Computed values

At the optB88-vdW level, a Bi_Ta center in N2TaW [Cmc21] (site fraction 1/8) shows a near-Fermi-level density of states (DOS, window half-width ≈ 0.4 eV) of 0.361 states/eV per atom.

According to PBEsol, Cu7O12Sr [Im-3] has a near-Fermi-level density of states (DOS, window half-width ≈ 0.4 eV) of 0.594 states/eV per atom.

According to r²SCAN, Os substituting for Fe in Ru3FeGa2 [P4/mmm] (1 in 4) has a near-Fermi-level density of states (DOS, window half-width ≈ 0.4 eV) of 0.744 states/eV per atom, a spin polarisation near the Fermi level of 2.59 %, a net spin magnetisation per cell of 1.727 μB and a maximum local spin moment of 3.208 μB.

At the vdW-DF2 level, L12 Pt3Ti shows a near-Fermi-level density of states (DOS, window half-width ≈ 0.4 eV) of 0.827 states/eV per atom.

According to r²SCAN, NbRuTa [Fmm2] (remark: doubtful: the average over energy may be far from the value at the Fermi level itself, and can even change the other way) has a near-Fermi-level density of states (DOS, window half-width ≈ 0.4 eV) of 0.827 states/eV per atom.

According to PBEsol, Sn substituting for Mg (next to 3 Ag, 4 Au, 6 Mg and 1 Rh) in Mg4RhAu2Ag [R-3m] (1 in 16) has a near-Fermi-level density of states (DOS, window half-width ≈ 0.4 eV) of 0.305 states/eV per atom.

According to LDA, MoNbS8W2 [Pmm2] has a near-Fermi-level density of states (DOS, window half-width ≈ 0.4 eV) of 0.295 states/eV per atom.

At the r2SCAN+SOC level, a v_Ti^{0} center (next to 8 Si, 2 Ti and 2 V) in ordered Zr0.5Ti1.5VSi3 [Pm] (24 atoms/cell) shows a near-Fermi-level density of states (DOS, window half-width ≈ 0.4 eV) of 0.620 states/eV per atom.

According to LDA, ordered PtSe1.5S0.1Te0.4 [P1] has a near-Fermi-level density of states (DOS, window half-width ≈ 0.4 eV) of 0.306 states/eV per atom.

At the r²SCAN level, Co4IrTi [F-43m] (remark: doubtful) shows a near-Fermi-level density of states (DOS, window half-width ≈ 0.4 eV) of 0.965 states/eV per atom, a spin polarisation near the Fermi level of -48.39 %, an arithmetic mean of the Voigt and Reuss shear moduli of 95.72 GPa, a Hill Young's modulus E_H of 251.7 GPa, an elastic stiffness constant C11 of 344.3 GPa and an elastic stiffness constant C12 of 167.2 GPa.

At the optB88-vdW level, Pt3Al [I4/mcm] shows a near-Fermi-level density of states (DOS, window half-width ≈ 0.4 eV) of 0.516 states/eV per atom.

At the PBEsol level, a Nb_Ca center in CaCu2O3 [Pmmn] (site fraction 1/8) shows a near-Fermi-level density of states (DOS, window half-width ≈ 0.4 eV) of 0.345 states/eV per atom.

According to PBEsol, a Si_C center in AgCRuSc2 [P4/mmm] (site fraction 1/6) has a near-Fermi-level density of states (DOS, window half-width ≈ 0.4 eV) of 0.558 states/eV per atom.

At the MN15-L level, Ta3Ir2PdGaAlIn [Pm] shows a near-Fermi-level density of states (DOS, window half-width ≈ 0.4 eV) of 0.465 states/eV per atom.

At the HSEsol level, a Ti_Al^{0} center (next to 10 Al and 2 Ti) in Al7Ti [Fm-3m] (32 atoms/cell) shows a near-Fermi-level density of states (DOS, window half-width ≈ 0.4 eV) of 0.463 states/eV per atom.

At the r²SCAN level, a V_Cu^{0} center in CuGa2Te4 [I-42m] (35 atoms/cell) shows a near-Fermi-level density of states (DOS, window half-width ≈ 0.4 eV) of 0.345 states/eV per atom.

At the LDA level, WMo [P4/nmm] shows a near-Fermi-level density of states (DOS, window half-width ≈ 0.4 eV) of 0.596 states/eV per atom.

At the LDA level, CoRhW2 [I4/mmm] shows a near-Fermi-level density of states (DOS, window half-width ≈ 0.4 eV) of 0.634 states/eV per atom.

At the r2SCAN+SOC level, an Au_Pd center in NbPdSi [Pnma] (site fraction 1/8) shows a near-Fermi-level density of states (DOS, window half-width ≈ 0.4 eV) of 0.516 states/eV per atom.

At the r2SCAN+rVV10 level, a Sn_Si center (site 1 of 3) in Si3Ta5 [Fmmm] (site fraction 1/12) shows a near-Fermi-level density of states (DOS, window half-width ≈ 0.4 eV) of 0.340 states/eV per atom.

At the r2SCAN+SOC level, In substituting for Si in LuAuSi [P-6m2] (1 in 8) shows a near-Fermi-level density of states (DOS, window half-width ≈ 0.4 eV) of 0.178 states/eV per atom.

At the r²SCAN level, Cu2Mg3P4Zn2 [P-3m1] shows a near-Fermi-level density of states (DOS, window half-width ≈ 0.4 eV) of 0.050 states/eV per atom.

At the SCAN level, cubic perovskite FeO3Sr shows a near-Fermi-level density of states (DOS, window half-width ≈ 0.4 eV) of 0.176 states/eV per atom, a spin polarisation near the Fermi level of 3.73 % and a maximum local spin moment of 3.313 μB. Measurements on it find an ordered moment of 2.7 μB (cubic perovskite, for Fe, spiral order, near-stoichiometric oxygen).

According to PBEsol, a Pt_Nb^{0} center in Nb2NiPt [P4/mmm] (32 atoms/cell) has a near-Fermi-level density of states (DOS, window half-width ≈ 0.4 eV) of 0.745 states/eV per atom.